Calculated properties

[r2SCAN+SOC] Pd3 Pt4 Ru1 in I4/mmm: density of states within about 0.4 eV of the Fermi energy = 1.324 states/eV per atom